First-principles data

Within optPBE-vdW, ScTiCu4In2 (P4/mmm, no. 123) (P4/mmm order with 67% unlike pairs) (remark: doubtful: it includes the strain energy of another functional's geometry) is found to have an E − E(P4/mmm order, 100% unlike pairs) of 144.7 meV atom⁻¹. ordered Hf0.5Ti0.5Ir2Zn (P4/mmm, no. 123) (P4/mmm order with 33% unlike pairs) was studied in PET-OMat-S (machine-learned potential), where its E − E(P4/mmm order, 100% unlike pairs) equals 20.94 meV atom⁻¹. Sr4CuAuAs2 (I4mm) was studied in r2SCAN, where its E − E(P4/mmm order, 100% unlike pairs) equals 58.73 meV atom⁻¹. Within r²SCAN+SOC, MgTiRh4Zn2 (P4/mmm) (P4/mmm order with 33% unlike pairs) (remark: doubtful: it includes the strain energy of another functional's geometry) is found to have an E − E(P4/mmm order, 100% unlike pairs) of 9.533 meV atom⁻¹.